Computed values

formula & space group & system & functional & remark & result \\
\hline
SnCd$_{3}$Se$_{2}$Te$_{2}$ & P4mm, No. 99 & +3% biaxial strain in the (001) plane & rev-vdW-DF2 & - & volume 27.8 Å³/atom \\
CrOI & - & two-dimensional structure & GGA-PBEsol & not the ground state & lowest optical phonon at the zone centre (negative if imaginary) 37.63 cm⁻¹ \\
LiMnRhO$_{4}$ & Imma, No. 74 & -1% uniaxial strain along [100] & PBE+U & - & largest spin moment on one atom 3.019 μB \\
ZrTiS$_{4}$ & P$\bar{3}$m1, No. 164 & +2.4% biaxial strain in the (0001) plane & LDA & - & volume 19.8 Å³/atom \\